First-principles data

With GGA-PBEsol, we obtain for tetragonal Mo2Co2Ni (space group I4/mmm) (+0.75% isotropic strain within the (110) plane) a total magnetic moment per atom of 0.5 Bohr magnetons per atom.
With GGA-PBE, we obtain for orthorhombic OsCoSi4 (space group Cmce) a total magnetic moment per atom of 0.0 Bohr magnetons per atom.
With LDA, we obtain for cubic Co2Si (space group Fm-3m) a total magnetic moment per atom of 0.1 Bohr magnetons per atom.
Calculations on orthorhombic Fe2PtNi (space group Pmmm) with r²SCAN yield a total magnetic moment per atom of 1.8 Bohr magnetons per atom.
Calculations on trigonal WReSSe3 (space group P3m1) (external pressure of 4 GPa) with r2SCAN+rVV10 yield a total magnetic moment per atom of 0.1 Bohr magnetons per atom.
Calculations on hexagonal VTaSe4 (space group P-6m2) (-1% isotropic strain within the (0001) plane) with PBE+D3(BJ) yield a total magnetic moment per atom of 0.2 Bohr magnetons per atom.
Calculations on CdCl2-type CoCl2 (ε_[11-20] = -1.6%, uniaxial) with vdW-DF-C09 yield a total magnetic moment per atom of 1.0 Bohr magnetons per atom.
Calculations on NiBi (space group Fm-3m) (on the lattice of CuBi) with GGA-PBEsol yield a total magnetic moment per atom of 0.0 Bohr magnetons per atom.
With GGA-PBEsol, we obtain for FeCr2S4 (space group Fd-3m) (at 5 GPa) a total magnetic moment per atom of 0.8 Bohr magnetons per atom. As measured, FeCr2S4 (spinel, Fd-3m) at ambient pressure has a saturation moment per atom of 0.214 μB.
Calculations on B2 TmMg (space group Pm-3m) with r²SCAN yield a total magnetic moment per atom of 0.8 Bohr magnetons per atom.
Calculations on rhombohedral Cr2Se3 with optB86b-vdW yield a total magnetic moment per atom of 1.2 Bohr magnetons per atom.
With WC, we obtain for TaMoCo6 (space group P4/mmm) (+4.5% biaxial strain in the (001) plane) a total magnetic moment per atom of 0.3 Bohr magnetons per atom.